Crystal	Symmetry	Method	Remark	ω_max(Γ) [1/cm]
Ta7Pt	I4/mmm	DFT (PBEsol)	without LO-TO splitting	189
In2PbBr6	R3	DFT (PBEsol)	without LO-TO splitting	180